crystal	symmetry	functional	min. optical phonon freq. at Γ (imag. as negative) [1/cm]
NbWSe2Te2	P-6m2	r2SCAN+rVV10	21.09